{"formula": "SnCs4Te4", "sg": "P-43m", "xc": "r2SCAN+rVV10", "formation enthalpy [eV atom⁻¹]": -1.01}
{"formula": "Ti3GaO6", "sg": "Pna21", "xc": "r2SCAN+U", "cell volume per atom [Å3/atom]": 11.1}